DFT results

Task: estimate the r2SCAN+U result for manganese trifluoride (C222_1, No. 20).
Answer: formation energy from the elements -2.7 eV atom⁻¹
In the lab, MnF3 (C2/c) shows a formation enthalpy of -1071 kJ/mol (298.15 K).

Task: estimate the r2SCAN result for MgIr2 (Fd-3m).
Answer: shear modulus 77.4 GPa and E 207 GPa

Task: estimate the r2SCAN+U result for Co2V4O13 (C2/m).
Answer: atomic volume 11 Å^3/atom

Q: What does r2SCAN give for AlGa3N4 (Pm, No. 6)?
A: The magnetic moment is 0.0 μ_B/atom.

Q: What does r2SCAN give for Al3GdPt (I4mm, No. 107) (remark: the magnetic order is undecided)?
A: The magnetic moment is 1.5 μ_B/atom.

Q: What does r2SCAN give for Mn2PPoRb (I4mm, No. 107)?
A: The maximum altermagnetic spin splitting is 0.86 eV, the average altermagnetic (AM) splitting of opposite-spin bands is 0.276 eV and the stabilization energy of the best altermagnetic state over the best non-altermagnetic state is 2.4 meV per magnetic atom.

Q: What does r2SCAN give for Na3Nb4O8 (P-6m2, No. 187)?
A: The formation energy from the elements is -2.5 eV atom⁻¹.

Q: What does r2SCAN give for Ba2N3Nb (C2/c, No. 15)?
A: The formation energy from the elements is -1.3 eV atom⁻¹.

Q: What does r2SCAN give for RbBaGdH6 (P-62c)?
A: The magnetic moment is 0.0 μ_B/atom.

Q: What does r2SCAN+D4 give for nitrogen oxychloride (Pnma, No. 62)?
A: The atomic volume is 20 Å^3/atom.

Task: estimate the HSE06 result for AgBaNaS2 (I-4m2, No. 119).
Answer: calculated minimum direct energy gap 2.39 eV, volumetric mass density 4.69 g/cm³ and formation energy with respect to competing phases 114 meV/atom

Task: estimate the r2SCAN+rVV10 result for F8Sr2Th (I4/mmm, No. 139) (nonmagnetic calculation).
Answer: atomic volume 17 Å^3/atom

Task: estimate the DD-r2SCANH with spin-orbit coupling result for Br2Pt2S (I-4m2, No. 119).
Answer: calculated E_gap 1.8 eV

Task: estimate the PBE result for GaHgMn2Pt4 (Cmmm, No. 65).
Answer: volumetric mass density 15.34 g/cm³, formation energy with respect to competing phases 104 meV/atom, E_coh 4.44 eV atom⁻¹ and D(E_F) 0.27 per eV per atom

Q: What does r2SCAN give for F5KRu (C2/m, No. 12)?
A: The atomic volume is 16 Å^3/atom.

Task: estimate the PBE result for Cr2LaSi2 (I4/mmm, No. 139).
Answer: atomic volume 18 Å^3/atom